reaction TiCpCl3* → TiCpCl2* + Cl* on Si-terminated C54-TiSi2(111) precovered with 8.8 Si per nm², supercell area of 1.36 nm² by rev-vdW-DF2 → breaking Ti-Cl bond distance at the TS 2.81 Å, magnitude of the TS imaginary frequency with the slab atoms held fixed 66 1/cm, net adsorbate charge at the transition state from Bader analysis -0.36 e, ZPE correction to Ea,fwd -0.01 eV
GaN, Ga vacancy adjacent to a substitutional S impurity at the N site (V_Ga–S_N), charge 0, spin 1, about C1 symmetry, nucleus: Ga with 4 N at 1.93 to 1.96 Å, 1.93 Å from the atom with the most spin, the lower in isotropic coupling's size of 2 such by DD-PBE0 on HSE06 geometries → nuclear quadrupole coupling constant (NQCC) of gallium-69 11.4 MHz, N↑ − N↓ in the atom's Voronoi cell -0.003 electrons
amorphous In-Ga oxide (In:Ga = 1:5), O atom (bonded to 1 In and 2 Ga; 3.96 Å from the defect) at an O vacancy holding one H (charge -1; as H on metal; the missing O was bonded to 1 In and 2 Ga; nearest metals Ga at 1.7 Å, In at 1.9 Å, Ga at 2.1 Å, Ga at 3.1 Å and Ga at 3.6 Å) by LAK on r2SCAN geometries (remark: such values missed their lab check; a learned potential made the glass; metals trap two of the electrons, and in HSE06 such forms are almost never as stable as charge +1) → ¹⁷O quadrupolar coupling constant C_Q 4.12 MHz
Ti (space group P63/mmc), free-standing 0.78 nm diameter [10-10] nanowire, 14 atoms per repeat, 300 K, current along the wire by RPBE on rescaled r2SCAN geometries (remark: not checked against measurements; partly reconstructed from the ideal cut; a lower magnetic state may have been missed; functionals differ widely on its moments) → ballistic conductance Gb 4.90 G₀, G_ballistic/A 0.779 ×10¹⁵ S/m², area-normalized ballistic conductance relative to bulk 1.30, bulk-normalized conductivity (CRTA, same τ as bulk) 0.856, majority-spin fraction of the ballistic conductance 47 %
VCl₄ + HI → VCl₃I + HCl (gas-phase protonolysis) by transition-state theory with Eckart tunneling on PW6B95-D3(BJ)//ωB97X-D3(BJ) (remark: the same calculation in ωB97M-V missed its lab check on rates) → log10 of the high-pressure-limit rate constant (cm³ molecule⁻¹ s⁻¹) at 100 °C -21.5, log10 of the high-pressure-limit rate constant (cm³ molecule⁻¹ s⁻¹) at 200 °C -19.7, log10 of the high-pressure-limit rate constant (cm³ molecule⁻¹ s⁻¹) at 300 °C -18.4, log10 of the high-pressure-limit rate constant (cm³ molecule⁻¹ s⁻¹) at 400 °C -17.5
cubic La₂O₃, Ti interstitial (Tiᵢ) by DFT-HSE06 → closest titanium–oxygen distance, charge state +4 1.80 Å, closest titanium–oxygen distance, charge state +3 1.92 Å, closest titanium–oxygen distance, charge state +2 2.04 Å, closest titanium–oxygen distance, charge state +1 2.34 Å, closest titanium–oxygen distance, charge state 0 2.28 Å
Cu (space group Fm-3m, No. 225), Ge randomly substituted for Cu, N_defects/N_sites = 12.0/100 by r2SCAN on PBEsol geometries → DOS at EF 0.28 states/(eV atom)
Q³ α-cristobalite SiO₂(101) surface (4.9 SiOH nm⁻²), band of the rock of CH3 bonded to C (mixed with the C-C stretch of CH3 bonded to C; symmetric N-C stretch of CH2 bonded to C and N; the 3rd highest in wavenumber of 7 such; one mode per cell) at the reacting site after the step O-H* + Hf(NEt2)4 → O-Hf(NEt2)3* + HNEt2, 1.6 nm² surface cell by r2SCAN+rVV10 (remark: not checked against measurements; the product may have lower forms) → IR intensity per cell from the dynamic dipole normal to the surface 0.3 km/mol
wurtzite AlN (space group P63mc), Hf on Al's site next to O on N's site, charge -1, spin 1/2, about Cs symmetry, nucleus: N with 4 Al at 1.87 to 1.94 Å, 4.12 Å from the atom with the most spin, mean of 2 alike by r2SCAN on HSE06 geometries (remark: in a test radical the isotropic part was over 25% off the all-electron value) → ¹⁴N Fermi contact hyperfine constant 6.82 MHz, ¹⁴N anisotropic hyperfine constant b (A∥ = a + 2b) 0.90 MHz
SiCl₂CH₂CHCH₂* → SiClCH₂CHCH₂* + Cl* on the Ni/Si-terminated NiSi(010) surface (lattice parameters b < a < c) by harmonic transition-state theory on optB88-vdW//rev-vdW-DF2 (remark: the same calculation in rev-vdW-DF2 missed its lab check on barriers) → log10(k1/s⁻¹), forward step, T = 200 °C 9.5, log10(k1/s⁻¹), forward step, T = 300 °C 10.1, log10(k1/s⁻¹), forward step, T = 400 °C 10.5, log10 of the reverse rate constant in s⁻¹ at 300 °C, per site at unit coverages 8.5
Ta (space group Im-3m), kink in the step along [1-11] on the (110) surface, unreconstructed, from the vicinal (13 11 -4) and (11 7 -2) surfaces with kinks 9.5 and 7.6 Å apart and terraces 9.6 and 9.0 Å wide, mean of its two sorts of kink by LDA on rescaled PBEsol geometries (remark: the same calculation in r2SCAN+rVV10 missed its lab check; not converged with the slab's thickness or the k-mesh) → kink creation energy 176 meV, inverse linear density of thermal kinks estimated at 25 °C with no kink–kink interaction 130 nm, inverse linear density of thermal kinks estimated at 200 °C with no kink–kink interaction 11 nm, inverse linear density of thermal kinks estimated at 400 °C with no kink–kink interaction 3.2 nm
hydroxylated α-Al₂O₃(0001) with 15.3 bridging OH/nm², reaction O-AlBr2* + H2O → O-AlBr(OH)* + HBr (co-reactant's ligand exchange; following O-H* + AlBr3 → O-AlBr2* + HBr; the grafted Al is bonded to one O and two OH of the surface), 1.37 nm² supercell by r2SCAN+rVV10 (remark: other bonds change too) → ZPE contribution to the overall reaction energy, with reactants and products both at infinite separation -0.04 eV